Computed values

Compound & Case & Functional & Remark & Harmonic wavenumber [cm-1] \\
\hline
hydroxylated (101) face of α-cristobalite SiO2 with 4.9 OH nm⁻² present as single silanols & band of the bend of OH bonded to Hf and Si (one mode per cell) at the reacting site before the step O-HfI3* + H → O-HfI2* + HI (earlier: HfI4 binds at O-H and loses I as HI), computational cell 1.6 nm² in area & rev-vdW-DF2 & such values missed their lab check in r2SCAN+rVV10 & 1136 \\